Computed values

Compound & Space group & System & Method & Result \\
\hline
SrOs2O6 & P-31m & - & r2SCAN meta-GGA & energy of formation -1.67 eV/atom \\
SnPdLi2 & F-43m, #216 & - & r2SCAN meta-GGA & volume 15.9 Å³/atom \\
RuFe4Si5 & P4/mmm, #123 & - & r2SCAN meta-GGA & energy of formation -0.31 eV/atom \\
CoRh5V6O24 & P1 & - & r²SCAN+U & largest atomic moment 2.50 μB; magnetisation 0.07 T; size of the spin polarisation at Fermi level 80 %; lead of parallel spins over the best other order 7 meV per magnetic atom \\
GaAl4P5 & Cmc21 & temperature: 300, grain: 20 & Boltzmann equation in the hybrid HSE06 & mean lattice thermal conductivity at 300 K by the Boltzmann equation in HSE06 40.72 W/(m K); share of the lattice thermal conductivity that is tunnelling between modes at 300 K by the Boltzmann equation in HSE06 0.59 %; mean lattice thermal conductivity in HSE06 at 300 K in grains of 20 nm 6.7 W/(m K) \\
La2O4 & P-1, #2 & - & HSE06 hybrid DFT & theoretical least direct gap 5.33 eV \\
Sc2SiBSe & R3m, #160 & spin-orbit: if heavy & phonons alone in r²SCAN, at 300 K & phonon-limited resistivity at 300 K in r2SCAN, with any correction for spin-orbit coupling 15.67 μΩ cm; mean free path of electrons at 300 K in r2SCAN, with any correction for spin-orbit coupling 12.2 nm \\
AgRhDy2 & Fm-3m, #225 & - & r2SCAN meta-GGA & phonon-limited resistivity at 300 K along the best direction in r2SCAN 14.99 μΩ cm; ratio of the highest to the lowest resistivity by direction in r2SCAN 1.00; phonon-limited resistivity at 77 K by Ziman's formula in r2SCAN 3.24 μΩ cm; rise of the phonon-limited resistivity with temperature at 300 K in r2SCAN 0.342 % per K; Drude lifetime of the electrons at 300 K in r2SCAN 10.6 fs; plasma energy in r2SCAN 5.54 eV \\
InBeCdAgTe4 & I-4, #82 & - & r2SCAN meta-GGA & bulk modulus 45 GPa \\
LiAlTe2O6 & R3, #146 & - & HSE06+D3 & theoretical least direct gap 4.83 eV; density 4.83 g/cm³; energy above competing phases 62 meV/atom \\
Nb3BiO9 & Pc, #7 & - & HSE06 hybrid DFT & energy of formation -2.45 eV/atom \\
PtNiO3 & R-3, #148 & double counting: following, bands: r2scan, kelvin: 600, wavelength: 633 & r²SCAN+DMFT at 600 K with no U on the anions, paramagnetic, at long wavelengths & long-wave refractive index by DMFT 2.72 \\